Computed values

r2SCAN on HSE06 geometries predicts that Fe on In's site in bixbyite In2O3 in Ia-3 (charge 0, spin 5/2, on the In site with 6 O at a mean 2.19 Å, about C2 symmetry, nucleus: O with 1 Fe at 2.09 Å and 3 In at 2.16 to 2.24 Å, 2.09 Å from the atom with the most spin, mean of 2 alike) has a quadrupole coupling eQVzz/h of ¹⁷O of 1.83 MHz and a net spin on the atom (in its Voronoi cell) of 0.121 electrons.

r2SCAN predicts that a Ga atom (neighbours O at 1.86, 1.87, 1.88 and 1.89 Å; nearest metal Ga at 2.91 Å; 2.47 Å from the defect) at interstitial H (charge +1; as a hydroxyl; nearest metals Ga at 2.5 Å, In at 2.6 Å, In at 2.6 Å, In at 2.9 Å and In at 2.9 Å) in amorphous In-Ga oxide (In:Ga = 1:2) (remark: not checked against measurements; a learned potential made the glass; includes a lasting rearrangement of the glass; without the cell's charged background, about 0.2 eV higher per unit of positive charge; with the core hole its sign may differ) has an initial-state Ga 1s binding-energy shift (relative to its element's mean in the defect-free film) of 0.41 eV and an initial-state Ga 1s binding-energy shift (relative to the same atom without the defect) of 0.25 eV.

RPBE on rescaled r2SCAN geometries gives orthorhombic TiSi2 in Fddd (a < b < c axis setting) (remark: not checked against measurements) a bulk ballistic conductance per area at 300 K (along [1-10]) of 0.613 ×10¹⁵ S/m².

PBE0-D3(BJ)//ωB97X-D3(BJ) predicts that the gas-phase silylation reaction Rh(CH2CHCH2)3 + SiHCl3 → Rh(CH2CHCH2)2(SiCl3) + CH3CHCH2 (remark: not checked against measurements) has a reaction enthalpy at 298 K of -87.9 kJ/mol.

r2SCAN gives Ag on Ti's site in rutile TiO2 in P42/mnm (net spin 1 μB at charge 0 and 0 μB at charge -1, in a metastable form at charge 0) (remark: the spin is unsure; depends on the cell's size; such values missed their lab check) a relaxation energy (charge 0, from the geometry of charge -1) of 0.63 eV, a Huang Rhys factor (charge 0, from the geometry of charge -1) of 9.7, an effective phonon energy (charge 0, along the 0/-1 configuration coordinate) of 53 meV, a relaxation energy (charge -1, from the geometry of charge 0) of 0.68 eV, a Huang Rhys factor (charge -1, from the geometry of charge 0) of 11 and an effective phonon energy (charge -1, along the 0/-1 configuration coordinate) of 55 meV.

PBEsol ΔSCF on r2SCAN+rVV10 geometries predicts that a C atom (bonded to 2 O, and to 3 Ru of the surface) of intact adsorbed CO2 on bare Ru(0001) (coverage 0.99 per nm²) (remark: not checked against measurements) has a core-level C 1s binding-energy shift (relative to C bonded to 2 O in gaseous CO2, after adding the adsorbate-free surface's work function) of -5.92 eV.

PBEsol predicts that ZrO2:Lu (18.8 cat%) in the monoclinic P21/c phase with compensating V_O on 4.69% of sites (fully relaxed Zr26Lu6O61 supercell, one special quasi-random structure) (remark: not checked against measurements; the polar phase is strongly distorted; the monoclinic phase is strongly distorted) has an energy relative to the polar Pca21 phase of -30.8 meV per formula unit.

HSE06 gives an O vacancy near the interface of amorphous Al2O3 on amorphous InGa3Zn2O8 (0.7 Å into the amorphous Al2O3 from interface 1, at a site bonded to 3 Al) (remark: one site in one model; one charge is only metastable; a lower structure may be missing; this method missed its lab check; includes rebonding) a vertical level above valence band of amorphous InGa3Zn2O8 (charge +1 to +2) of 1.79 eV, a relaxation energy after the vertical transition (charge +1 to +2) of 2.77 eV and a mass-weighted displacement ΔQ between the charge states (+2/+1) of 11.5 amu^½ Å.

r2SCAN predicts that Y-substituted wurtzite AlN (16.7% cation-site substitution) (Al40Y8N48 SQS (one configuration), (0001) film strained biaxially by +3%, homogeneous +P to -P or reverse switching through the layered hexagonal structure) has a spontaneous polarization (half the charge switched along c) of 104.9 μC/cm².

r2SCAN+rVV10 gives the reaction Si-O + H2O → Si-OH + H-O of one molecule with one Si-O bond in amorphous SiO_x (x = 1.5) in a supercell of composition Si44O66 (single typical site, bond length 1.6 Å, target Si coordination: 4 O, leaving O coordination: 2 Si, bond angle at O: 156°, molecule alongside but not yet reacted) (remark: the glass is a bond-switching model) a Bader charge of the attacked Si of 3.28 e, a Bader charge of the leaving O of -1.63 e, a Bader charge of the molecule's O of -1.35 e and a Bader charge of the transferred H of 0.67 e.

PBE0-D3(BJ)//ωB97X-D3(BJ) predicts that the gas-phase ligand-exchange reaction IrF6 + TiCl4 → IrClF5 + TiCl3F (remark: not checked against measurements; strong spin-orbit coupling is left out) has an activation enthalpy at 298 K (from separated reactants, quartet path) of 98.4 kJ/mol.

ωB97M-V//ωB97X-D3(BJ) predicts that the reactant complex of the gas-phase abstraction Nb((CH3)3CN)(N(CH3)2)3 + H → Nb((CH3)3CN)(CH3NCH2)(N(CH3)2)2 + H2 (doublet) (remark: not checked against measurements) has an enthalpy at 298 K relative to the separated reactants of -35.0 kJ/mol.

r2SCAN+rVV10 predicts that the band of the umbrella of CH3 bonded to Si (one mode per cell) at the reacting site after the step SiH3CH3(g) → SiH2CH3* + H* (at neighbouring atoms of two dimers in one row (bare Ge and bare Ge)) on bare silicon (001) surface with a 2×1 reconstruction (cell area 2.4 nm²) (remark: the product may have lower forms) has a harmonic wavenumber of 1257 cm-1 and a harmonic wavenumber with D in place of H of 987 cm-1.

HSE06 predicts that polar orthorhombic (Pca21) ZrO2 with Ba on 3.12% of the cation sites and Nb on 6.25% of the cation sites (stress-free, one quasi-random Zr29Nb2BaO64 cell) (remark: not checked against measurements) has a mean optical permittivity of 4.74.

HSE06 predicts that O interstitial in amorphous In-Ga-Zn-O (In:Ga:Zn = 10:1:1) (at a site where it rests at charge 0 as a peroxide ion, with O bonded to In at 2.29 Å, In at 2.37 Å, and O bonded to Zn at 2.07 Å, In at 2.18 Å, In at 2.30 Å, Fermi level at the conduction band minimum, against ½O2) (remark: a learned potential made the glass; not checked against measurements, and a related check on crystals missed; a single hole may be bound too weakly; one site in one model) has a formation energy (charge -1) of 0.49 eV.

ωB97M-V/C-PCM//B3LYP-D4 gives HF-mediated Si–N bond cleavage in the Si(NHSiH3)(NH2)2-NH2 cluster model of SiN_x in water (3 added explicit waters, c(etchant) = 1 mol/L, along the associative path) (remark: this method missed its lab check) a Gibbs energy of the reactant complex relative to the separated reactants (25 °C) of 12.1 kJ/mol, a Gibbs energy of the first transition state relative to the separated reactants (Si-F forms, 25 °C) of 21.6 kJ/mol, a Gibbs energy of the intermediate relative to the separated reactants (adduct, 25 °C) of -40.2 kJ/mol, a Gibbs energy of the second transition state relative to the separated reactants (Si-N breaks, 25 °C) of -28.4 kJ/mol and a Gibbs energy of the product complex relative to the separated reactants (25 °C) of -91.1 kJ/mol.

PBEsol on rescaled r2SCAN geometries predicts that a free-standing 0.91 nm thick (110) film of MoSi2 in I4/mmm (4 atomic layers, 300 K, current along [1-1-1]) (remark: not checked against measurements) has a ballistic conductance per width (Fermi level shifted by -0.2 eV) of 6.76 G₀/nm, a ballistic conductance per width (Fermi level shifted by -0.1 eV) of 5.88 G₀/nm, a ballistic conductance per width (Fermi level shifted by +0.1 eV) of 4.65 G₀/nm and a ballistic conductance per width (Fermi level shifted by +0.2 eV) of 5.26 G₀/nm.

RPBE gives ordered Si-for-Ge substitution (1 per 2 Ge sites) in Ge in Fd-3m (neutral GeSi supercell, space group F-43m, (111)[11-2] shear, all other stress components relaxed) a true shear stress (at 21% shear strain) of 6.25 GPa, a true shear stress (at 24.5% shear strain) of 6.41 GPa, a true shear stress (at 28% shear strain) of 6.51 GPa, a true shear stress (at 29.9% shear strain) of 6.55 GPa, a true shear stress (at 31.5% shear strain) of 6.53 GPa and a true shear stress (at 33.2% shear strain) of 6.41 GPa.

HSE06 on r2SCAN geometries gives an H atom (of a hydroxyl; nearest O at 0.986 and 1.85 Å; its O has Zn at 2.04 Å (which has 4 O), In at 2.19 Å (6 O), In at 2.33 Å (5 O)) at interstitial H (charge -1; as a hydroxyl; nearest metals Zn at 2.5 Å, In at 2.7 Å, Ga at 2.8 Å, In at 2.8 Å and In at 3.0 Å) in amorphous InGaZnO_x (In/Ga/Zn molar ratio 1/3/2) (remark: such values missed their lab check, which had only other elements; a learned potential made the glass; metals trap two of the electrons, and in HSE06 such forms are almost never as stable as charge +1; includes a lasting rearrangement of the glass) a quadrupole coupling C_Q of ²H of 0.231 MHz and a field-gradient asymmetry η of 0.03.

r2SCAN+rVV10 on rev-vdW-DF2 geometries predicts that an ordered monolayer of the phosphonic acid C10H6F17O3P (R-PO(OH)2 → RPO3H* + ½ H2, R = 1H,1H,2H,2H-perfluorodecyl) on clean Mo(110) (2.38 molecules per square nanometre, with 1 in the computational cell) (remark: not checked against measurements) has a reaction energy per molecule (from the uncoated surface and the gas, negative if favourable) of -3.61 eV and a work function of the uncoated surface of 4.76 eV.

ωB97M-V//r2SCAN+rVV10 predicts that the ligand transfer F* + AlCl(CH3)2 → CH3* + AlFCl(CH3), which hands CH3 to a top Hf atom (originally bonded to 5 F and 1 O) on am-HfO2 with 6.7 F per nm² of surface (1.19 nm² surface cell) (remark: not checked against measurements; one patch of a glass that a learned potential made; the surface is metastable, as it has a lower form) has an adsorption energy before reaction (negative if bound) of -1.91 eV, a reaction energy (from the separated reactants to the separated products) of 0.32 eV, a reaction energy (from the separated reactants to the adsorbed products, before desorption) of -1.36 eV and a desorption energy of the gaseous product of 1.67 eV.

binary-encounter-Bethe (BEB) theory on Hartree-Fock orbitals with an ωB97M-V threshold predicts that gaseous BH2 (name: boron dihydride) (remark: not checked against measurements) has an electron-impact ionization rate coefficient (Maxwellian electrons, kT = 2 eV) of 1.6e-16 m³/s, an electron-impact ionization rate coefficient (Maxwellian electrons, kT = 3 eV) of 1e-15 m³/s, an electron-impact ionization rate coefficient (Maxwellian electrons, kT = 5 eV) of 5.5e-15 m³/s and an electron-impact ionization rate coefficient (Maxwellian electrons, kT = 10 eV) of 2.5e-14 m³/s.

PBEsol on HSE06 geometries predicts that a substitutional cobalt impurity at the zinc site (Co(Zn)) in wurtzite ZnO in P6_3mc (charge 0, spin 3/2, about C3v symmetry, nucleus: Zn with 4 O at 1.97 to 1.98 Å, 3.21 Å from the atom with the most spin, mean of 3 alike) (remark: not a gapped ground state in this method; the isotropic part lacks core polarization) has an isotropic ⁶⁷Zn hyperfine coupling a of -1.69 MHz and an axial ⁶⁷Zn hyperfine coupling b (A∥ = a + 2b) of 0.25 MHz.

r2SCAN gives a free-standing wire, 0.57 nm across and running along [010], of orthorhombic Ni2Si in Pnma (9 atoms per unit cell, composition Ni6Si3) a share of the bulk's bonds lost in the ideal cut (bonds of up to 2.78 Å) of 41 % and a share of undercoordinated atoms in the ideal cut of 100 %.

LDA predicts that polar orthorhombic (Pca21) ZrO2 with Ca on 3.12% of the cation sites and compensating vacancies on 1.56% of the O sites (ε = +2% (biaxial), (111) film, Zr31CaO63 SQS supercell, uniform P reversal along the tetragonal-mediated path) (remark: not checked against measurements) has a switching barrier of 14.6 meV per formula unit, an energy of the reversed state relative to the start, with the dopants left in place of 7.0 meV per formula unit and a spontaneous polarization (half the charge switched along c) of 44.9 μC/cm².

r2SCAN gives Cl segregated to the coincidence interface between Cu(001) and TiN(001) (substituting on the most open Cu site, one solute atom per 0.83 nm², matched at 13:9 surface cells, rotated by 33.7°, TiN strained by 1.5% and 1.5%) (remark: not checked against measurements; an idealized interface, with no sites tried inside the TiN; the solute relaxes over 1 Å off that site) a segregation energy from a substitutional site in bulk Cu (negative if bound) of -1.18 eV.

a collision-limit estimate on CCSD(T)//PBE0-D3(BJ) gives the gas-phase reaction MoCl3(OiPr)2 → MoCl3(OiPr) + OiPr (remark: not checked against measurements) a log10 of an upper bound on the high-pressure rate constant in s⁻¹ (200 °C) of -10.7, a log10 of an upper bound on the high-pressure rate constant in s⁻¹ (300 °C) of -5.3 and a log10 of an upper bound on the high-pressure rate constant in s⁻¹ (400 °C) of -1.4.

HISS predicts that H interstitial in amorphous In-Ga-Zn-O (In:Ga:Zn = 3:1:1) (model 8 (168 atoms/cell), Fermi level at E_C, reservoir ½H2) (remark: a learned potential made the glass; not checked against measurements) has a formation energy at the most stable site (charge +1) of -1.24 eV and a formation energy at the most stable site (charge -1, counting only the hydride at -1) of 0.76 eV.

LAK on r2SCAN geometries gives a Ga atom (bonded to 4 O at 1.83 to 1.93 Å) in amorphous InGaZnO4 (defect-free, quenched sample 6) (remark: such values missed their lab check; a learned potential made the glass) a quadrupole coupling C_Q of ⁷¹Ga of 17.5 MHz.

ωB97M-V//ωB97X-D3(BJ) predicts that the gas-phase dissociation PO(OH)2⁻ → PO(OH) + OH⁻ (remark: not checked against measurements) has a dissociation energy at 0 K of 3.01 eV.

HSE06 on r2SCAN geometries gives an O atom (neighbours Ga at 1.90 Å (which has 5 O), Ga at 2.00 Å (5 O), Ga at 2.09 Å (5 O), Ga at 2.16 Å (4 O); 2.52 Å from the defect) at an O vacancy holding one H (charge 0; as H on metal; the missing O was bonded to 3 Ga; nearest metals Ga at 1.9 Å, Ga at 2.0 Å, Ga at 2.4 Å, Ga at 3.4 Å and Ga at 3.6 Å) in amorphous Ga2O3 (remark: a learned potential made the glass; it may ionize in a larger cell; this form is never the stable one in HSE06) a net s spin on the atom (in its PAW sphere) of 0.009 electrons and a net p spin on the atom (in its PAW sphere) of 0.039 electrons.

rev-vdW-DF2 with spin-orbit coupling predicts that single-layer HfSe2 stacked on polar single-layer Ga2Se3 with the α-In2Se3 structure (1×1 on 1×1 unit cells, mismatch taken up by the polar layer, its dipole directed away from HfSe2, which is on the side with sixfold coordination) (remark: not checked against measurements) has a valence band maximum relative to the vacuum above (at Γ) of -5.489 eV, a share of the valence band maximum on layer 1 from the bottom of 1 %, a share of the valence band maximum on layer 2 from the bottom of 99 %, a conduction band minimum relative to the vacuum above (at M) of -5.233 eV, a share of the conduction band minimum on layer 1 from the bottom of 14 % and a share of the conduction band minimum on layer 2 from the bottom of 86 %.